Calculated properties

monolayer MoS2 with 8.6 O per nm² added, recoil ejection of SO from the surface, T = 0 K, supercell area 1.40 nm², outward normal recoil of the whole SO species, with its S atom 3.25 Å deeper than the topmost atom and 2 S–O bonds to the surface / r2SCAN molecular dynamics (remark: not checked against measurements; may be off, as the trajectory didn't conserve energy well; the threshold for a recoil of one of its atoms alone could be quite different) / recoil ejection threshold for S leaving as SO2: 2.97 eV
aq. HO2⁻ oxidation of Si(SiH3)(OH)2-SiH3 (Si-Si bond, Si cluster model), with 6 extra water molecules treated explicitly, 1 mol L⁻¹ etchant, oxidation via a multistep mechanism / ωB97M-V/C-PCM//B3LYP-D4 (remark: this method missed its lab check; the change with temperature is unreliable) / log10 of the pseudo-first-order Eyring rate constant per bond in s⁻¹ at 80 °C and 1 mol/L etchant: 7.3
fluorinated (110)-oriented rutile SnO2 with a surface fluorine concentration of 9.3 atoms nm⁻², reaction Sn* + NMe3(g) → Sn(NMe3)* at a top Sn atom (originally bonded to 5 O and 1 F), 1.29 nm² surface cell / RPBE//r2SCAN+rVV10 (remark: not checked against measurements; a state may be metastable; sensitive to the slab's thickness) / reaction energy of the ligand's uptake: 1.14 eV
aqueous [VF2(OH)2(H2O)2]⁻, distorted octahedral, triplet / B3LYP-D4/C-PCM with no outer waters / harmonic wavenumber of the highest-frequency mode: 3834 1/cm
a-InZnO (In:Zn = 2:1), In atom (bonded to 6 O at 2.07 to 2.38 Å) (the higher in coupling of 2 such), undefected host, quenched structure no. 7 / LAK on r2SCAN geometries (remark: such values missed their lab check, which had only other elements; a learned potential made the glass; the sign means little, as η is near 1) / ¹¹⁵In NMR quadrupolar coupling parameter C_Q: 245 MHz
Nb4N3 in I4/mmm, F(i) center, most stable configuration, F on the site of a displaced N atom, 6 Nb and 6 N neighboring F, host N left off lattice positions, F from HF with H2 evolution / r²SCAN (remark: not checked against measurements; the lowest interstitial has a host atom off its site, which may take a high barrier to reach) / solution energy without ZPE correction: 1.67 eV / heat of solution with zero-point correction: 1.60 eV
Si vacancy with added H near the interface of SiO2 on 4H-SiC(11-20), 2.3 Å into the 4H-SiC from interface 1 / HSE (remark: one site in one model; shallow levels aren't counted; the passivant doesn't stay bonded at the defect; the defect moves or rebonds away from this site; its rebonding leaves an atom further out short of a bond; its depth differs with its charge) / favoured charge state with the Fermi energy at the 4H-SiC VBM: 2 e / stable charge state at the CBM of 4H-SiC: -3 e
a-InGaO (In:Ga = 1:2), O atom (neighbours Ga at 1.85 Å (which has 4 O), Ga at 1.90 Å (5 O), In at 2.11 Å (5 O); 2.6 Å from the defect) at an O vacancy (charge +2; the missing O was bonded to 3 Ga; nearest metals Ga at 1.8 Å, Ga at 2.1 Å, Ga at 2.8 Å, In at 3.1 Å and Ga at 3.5 Å), broadening width 1 eV, energies corrected to reproduce the experimental peak in ZnO / r2SCAN with a full core hole (remark: such values missed their lab check; a learned potential made the glass) / onset energy of the oxygen K-edge NEXAFS spectrum at the 0.25 Mb level: 532.71 eV / spectral centroid Ec of the oxygen K-edge absorption in the range 528 to 548 eV: 538.98 eV / O K-edge XANES peak energy (peak 1 of 2): 534.6 eV / E_peak (O K-edge XAS, 2nd of 2 peaks): 541.2 eV
B3-type AlN with cation-site occupancies of 4.17% Li and 8.33% Hf, zero stress, one Al42Hf4Li2N48 special quasirandom structure (SQS) / GGA-PBEsol (remark: not checked against measurements) / E − Ewz: 83.1 meV per formula unit
non-crystalline In–Ga–Zn oxide with [In]:[Ga]:[Zn] = 1:3:6, In atom (bonded to 5 O; to 6 O without the defect; 2.62 Å from the defect) at an O vacancy with one H 2.4 Å away (charge -1; as H on metal; the missing O was bonded to 2 In, 1 Ga and 1 Zn; the metals nearest to the vacant site are In at 1.7 Å, Ga at 1.9 Å, Zn at 2.3 Å, In at 2.6 Å and Zn at 3.4 Å) / r²SCAN (remark: such values missed their lab check, which had only other elements; a learned potential made the glass; it may ionize in a larger cell; metals trap two of the electrons, and in HSE06 such forms are almost never as stable as charge +1) / ¹¹⁵In NMR quadrupolar coupling parameter C_Q: -280 MHz / EFG asymmetry parameter η: 0.89
monoclinic ZrO2 in P21/c, Ru on Zr's site, charge +1, spin 3/2, about C1 symmetry, nucleus: Zr with 7 O at 2.05 to 2.33 Å, 3.37 Å from the atom with the most spin / PBEsol on HSE06 geometries (remark: hardly checked against measurements for such a metal; the isotropic part lacks core polarization) / ⁹¹Zr anisotropic hyperfine coupling constant b (A∥ = a + 2b): -0.74 MHz
R3m InGaZnO4 with 11.1% of the Zn atoms replaced by B (1.4×10²¹ cm⁻³), layered Ga/Zn ordering, periodically repeated neutral impurities of Cs symmetry, r2SCAN lattice of the pure host crystal, spin-orbit coupling not included / TASK on r2SCAN geometries (remark: not checked against measurements; another form is close in energy, and other methods may prefer it) / ΔEV on doping (host-core aligned): -0.107 eV / VBM spectral weight: 68 % / B character of the VBM: 0.0 % / host-core-aligned shift of the conduction band minimum (CBM) with doping: -0.138 eV / unfolded spectral weight of the conduction band minimum: 97 % / CBM weight on B: 0.7 %
rutile TiO2 supercell (16 formula units) with 2 In and 1 Mo substituting for Ti atoms, lowest-energy configuration found, relaxed to zero stress, space group P1, parent rutile axes with a ≤ b / PBEsol on r2SCAN+rVV10 geometries (remark: this method missed its lab check; the rutile cell can't hold a distortion that may lower it) / electronic contribution to the permittivity along a: 6.75 / optical dielectric constant along the b axis: 6.72 / cc component of the high-frequency dielectric tensor ε∞: 7.79
non-crystalline In–Ga–Zn oxide with [In]:[Ga]:[Zn] = 4:1:1, O atom (of those within 4 Å) whose 1s level changes most at an O vacancy holding one H (charge -1; with two electrons trapped on metals) / HSE06 ΔSCF on r2SCAN geometries (remark: not checked against measurements; a learned potential made the glass; most sites may ionize in a larger cell; some sites aren't minima in HSE06; some sites include a lasting rearrangement of the glass; most sites are probably less stable than at charge +1) / 1σ spread of the O 1s core-level binding-energy shift over 23 sites: 0.54 eV
Si(111) with one F on each top Si atom, etch step (*Si)3SiF + NF3(g) → (*Si)2SiF2 + *Si(NF2) (NF3 breaking the Si-Si back bond), 1.15 nm² surface cell / rev-vdW-DF2//r2SCAN+rVV10 (remark: r2SCAN+rVV10 missed its lab check on barriers; a lower path may exist; a structure isn't fully relaxed; the path was followed in a higher electronic state; the saddle covers only part of the step) / saddle-point energy relative to the separated reactants: 0.40 eV
Mg/Sn co-substituted wurtzite GaN with cation-site fractions of 25% Mg and 25% Sn, zero stress, one Ga24Mg12Sn12N48 SQS supercell, coherent switching path through the planar layered-hexagonal structure / HSE06 on r2SCAN+rVV10 geometries (remark: not checked against measurements) / switching barrier Eb: 292.8 meV per formula unit
bare (110)-oriented tantalum surface, reacted MgCp2 (split into C10H8Mg (on Ta) and 2 × H (on Ta)), adsorption density 0.81 nm⁻² / r2SCAN on r2SCAN+rVV10 geometries (remark: other products may be lower) / post-adsorption work function φ: 3.61 eV
a-GaZnO (Ga:Zn = 1:2), Zn atom (neighbours O at 1.88 and 1.93 Å; H at 1.74 Å; nearest metal Ga at 2.55 Å; 1.55 Å from the defect) at an O vacancy holding one H (charge 0; as H on metal; the missing O was bonded to 2 Ga and 1 Zn; nearest metals Zn at 1.6 Å, Ga at 1.9 Å, Ga at 2.1 Å, Zn at 3.1 Å and Zn at 3.5 Å) / r²SCAN (remark: a learned potential made the glass; this form is never the stable one in HSE06) / s-projected atomic spin population (PAW sphere): 0.012 electrons / on-site p spin magnetisation within the PAW radius: 0.050 electrons / local d spin magnetization in the PAW sphere: 0.028 electrons
aqueous oxidation of the Si-H bond of Si(SiH3)F2-H (a cluster model of silicon) by H2O2 with HCl, 3 extra explicit H2O, preassociated etchant at 1 mol/L, multistep oxidation / LC-ωPBE-D3(BJ)/SMD//B3LYP-D4 (remark: this method missed its lab check; in ωB97M-V/SMD it lies below a neighboring minimum, so is no barrier from that side) / ΔG‡(TS1) vs. separated reactants (Si–O formation + H transfer, 25 °C): 47.3 kJ mol⁻¹
gaseous thd, name: the neutral radical of the 2,2,6,6-tetramethyl-3,5-heptanedionato ligand / G0W0@ωB97X-D3(BJ)//ωB97X-D3(BJ) (remark: not checked against measurements) / binding energy of occupied level 31 counted down from the HOMO, degenerate levels counted once: 32.0 eV
InGaZnO4 in P2/m, Al(Ga)–O(i) pair, ordered-cation model, N↑ − N↓ equivalent to 1 μB at q = -1 and 0 μB at q = -2, q = -2 not in its lowest-energy configuration but a metastable one / HISS (remark: one charge is never the lowest (negative U); the pair isn't bound at some charges) / configuration coordinate displacement ΔQ for the -1/-2 transition: 6.66 amu^½ Å / largest atom displacement on changing charge state, -1/-2: 0.81 angstrom
4H-SiC in P63mc, B(Si)–F(C) pair, 4H polytype, charge +1, spin 1/2, on the hexagonal site of Si and the quasi-cubic site of C, about C1 symmetry, nucleus: Si with 4 C at 1.88 to 1.89 Å, 2.89 Å from the atom with the most spin / HSE (remark: this charge is never the stable one) / ∫(ρ↑ − ρ↓) dV over the atom's Voronoi cell: 0.024 electrons / s-projected spin magnetization within the atom's PAW sphere: 0.003 electrons / spin-up minus spin-down p occupation in the atom's PAW sphere: 0.003 electrons / d-projected spin magnetization within the atom's PAW sphere: 0.006 electrons
amorphous ZrF4 (a-ZrF4), reaction Zr* + CO(g) → Zr(CO)* at a top Zr atom (originally bonded to 6 F), 1.39 nm² surface cell / rev-vdW-DF2//r2SCAN+rVV10 (remark: not checked against measurements; one site of one small amorphous model) / reaction energy of the ligand's uptake: -0.25 eV
cubic boron arsenide, Cu substituting for B, net spin 2 μB at charge 0 and 1 μB at charge -1 / DD-r2SCAN + one-dimensional multiphonon theory with HSE06 coupling (remark: the spin is unsure; from an extrapolated curve; other routes probably dominate; such values missed their lab check badly, and real capture can be far faster) / direct non-radiative multiphonon capture cross-section for holes at 300 K, defect initially in charge state -1: 4.9e-18 cm²
an N vacancy near the interface of pseudomorphic Al0.5Ga0.5N on GaN(0001), 3.5 Å into the Al0.5Ga0.5N from interface 1, the Ga face, (0001), of GaN against Al0.5Ga0.5N, at a site bonded to 2 Al + 2 Ga / HSE (remark: one site in one model; a metastable level; this method missed its lab check) / ε(+2/+1) − E_VBM, Al0.5Ga0.5N: 0.82 eV / distance below the Al0.5Ga0.5N CBM of the Fermi level at which charge states +2 and +1 have equal formation energy: 3.33 eV
N2O* → NO* + N* on Mo(110) precovered with 1.7 C6H6/nm², surface cell area 1.75 nm² / harmonic transition-state theory on rev-vdW-DF2 (remark: this method missed its lab check on clean surfaces' barriers; an adsorbed state may be short-lived; it may split as it lands; the barrier may be too high, as the path starts above the reactants' lowest state; the layer rearranges into a higher form than its reference, and a lower one may exist; a lower path, on which other bonds change too, may exist) / log10(kf/s⁻¹) at 200 °C: 5.4 / log10(kf/s⁻¹) at 300 °C: 6.8 / log10(kf/s⁻¹) at 400 °C: 7.8
ScAl in Pm-3m, freestanding 0.95-nm-thick (110)-oriented thin film, number of atomic layers: 4, T: 300 K, transport axis: [1-10] / r²SCAN (remark: not checked against measurements) / ballistic Landauer conductance per unit width at μ − EF = -0.2 eV: 3.86 G₀/nm / ballistic Landauer conductance per unit width at μ − EF = -0.1 eV: 4.50 G₀/nm / ballistic Landauer conductance per unit width at μ − EF = +0.1 eV: 5.29 G₀/nm / ballistic Landauer conductance per unit width at μ − EF = +0.2 eV: 5.67 G₀/nm
HfZrO4 in Pc, Co(Hf) center, polar orthorhombic phase, Hf and Zr in alternate (001) planes, charge -1, spin 2, about C1 symmetry, nucleus: Co with 6 O at 1.86 to 2.22 Å, part of the defect and with the most spin / PBEsol on HSE06 geometries (remark: not checked against measurements) / ⁵⁹Co NQCC: 157 MHz
am-Ga2O3, Ga atom (bonded to 4 O; 2.60 Å from the defect) at an O vacancy holding two H (charge 0; as two H on metals; the missing O was bonded to 3 Ga; nearest metals Ga at 1.9 Å, Ga at 2.2 Å, Ga at 2.6 Å, Ga at 2.7 Å and Ga at 2.9 Å) / HSE06 on r2SCAN geometries (remark: such values missed their lab check; a learned potential made the glass; the sign means little, as η is near 1) / ⁷¹Ga quadrupolar coupling constant C_Q: 32.1 MHz
IrAl in Pm-3m, osmium diffusion via vacancies, starting from an Os_Al–V_Al pair, whose minimum-energy arrangement puts Os on the Ir sublattice / RPBE on r2SCAN geometries (remark: the same calculation in r2SCAN missed its lab check; an upper bound) / activation energy for diffusion with a frozen-in vacancy concentration: 1.54 eV
polar orthorhombic (Pca21) Hf0.5Zr0.5O2 with N on 3.12% of the anion sites and F on 3.12% of the anion sites, stress-free, one quasi-random Hf16Zr16O60N2F2 cell / HSE / mean static k value at fixed strain: 22.3 / static dielectric constant along the long a axis at fixed strain: 19.6 / ε22(0), electronic plus ionic, at fixed strain: 23.3 / clamped static relative permittivity along the polar axis c: 24.0
zircon-type ZrSiO4, P(Si) center, charge 0, spin 1/2, about Cs symmetry, nucleus: Zr with 8 O at 2.19 to 2.33 Å, with the most spin / PBEsol on HSE06 geometries (remark: hardly checked against measurements for such a metal; this charge is never the stable one; not a gapped ground state in this method; the orbital term is left out, and may be large; the isotropic part lacks core polarization) / ⁹¹Zr anisotropic hyperfine coupling constant b (A∥ = a + 2b): 17.7 MHz